Task: estimate the PBEsol result for a (001)-oriented NaCl-type TmS surface (d_slab = 5.5 Å).
Answer: E_surf 0.73 J m-2

Task: estimate the r2SCAN+D3(BJ) result for a (11-20)-oriented RbLaSe2 surface (R-3m, rhombohedral) (d_slab = 13.2 Å).
Answer: E_surf 0.71 J m-2

Q: What does r²SCAN give for the (110) surface of La3Ni3Ge2 (Cmcm) (7.8 Å film)?
A: The E_surf is 1.12 J m-2.

Q: What does HSE06 give for a (110)-oriented TaNb4Ru5 surface (P4/m, tetragonal) (d_slab = 10.1 Å) (remark: doubtful: it includes the strain energy of another functional's geometry)?
A: The E_surf is 2.54 J m-2.

Q: What does PBEsol give for a (001)-oriented Hf6Fe5Co surface (Immm, orthorhombic) (d_slab = 19.8 Å)?
A: The E_surf is 2.43 J m-2.

Q: What does LDA give for a (100)-oriented LaAg3Al surface (I4mm, tetragonal) (d_slab = 4.3 Å) (remark: doubtful: it includes the strain energy of another functional's geometry)?
A: The E_surf is 1.15 J m-2.

Q: What does r2SCAN+SOC give for a (100)-oriented MgPd8 surface (I4/mmm, tetragonal) (d_slab = 12.4 Å) (remark: doubtful: it includes the strain energy of another functional's geometry)?
A: The E_surf is 1.83 J m-2.

Task: estimate the PBEsol result for a (001)-oriented Sc2IrO6 surface (P42/mnm, tetragonal) (d_slab = 14.0 Å).
Answer: E_surf 1.46 J m-2

Task: estimate the TM result for a (10-11)-oriented Sn4Bi2P surface (R-3m, rhombohedral) (d_slab = 11.0 Å) (remark: doubtful: it includes the strain energy of another functional's geometry).
Answer: E_surf 0.52 J m-2

Q: What does r2SCAN+D3(BJ)-ATM give for a (110)-oriented CuBO2 surface (I-42d, tetragonal) (d_slab = 9.1 Å)?
A: The E_surf is 0.71 J m-2.

Task: estimate the PBEsol result for the (100) surface of HfAuAg (P4/nmm) (5.1 Å film).
Answer: E_surf 1.79 J m-2

Q: What does SevenNet-0 (machine-learned potential) give for a (100)-oriented U2Pt2In surface (P42/mnm, tetragonal) (d_slab = 11.1 Å)?
A: The E_surf is 1.25 J m-2.

Task: estimate the PET-OMat-S (machine-learned potential) result for a (110)-oriented Ti4Ag3 surface (I4/mmm, tetragonal) (d_slab = 4.1 Å).
Answer: E_surf 1.49 J m-2

Q: What does PBEsol give for the (010) surface of Hf3ZrC2N2 (C2/m) (8.1 Å film)?
A: The E_surf is 3.38 J m-2.

Task: estimate the PBEsol result for the (311) surface of Pt (Fm-3m) (5.9 Å film).
Answer: E_surf 2.17 J m-2
Experiment gives Pt (Fm-3m) a mean surface energy of 2.28 J/m² (solid at melting point).

Task: estimate the HISS result for a (11-20)-oriented NiAgCu4 surface (P-3m1, trigonal) (d_slab = 7.8 Å) (remark: doubtful: it includes the strain energy of another functional's geometry).
Answer: E_surf 1.07 J m-2